{"compound": "wurtzite AlN", "space_group": "P63mc", "system": "O on N's site next to a vacancy of N, charge -2, Cs symmetry", "method": "DFT (r2SCAN)", "mean distance from O to 2 Al neighbours (for the defect's O) [Å]": 1.808, "net spin moment [μB]": 0}